First-principles data

We ran rVV10 on NbF4 (I4/mmm) and found that its softest optical mode frequency at q = 0 (negative if unstable) is 95.54 1/cm.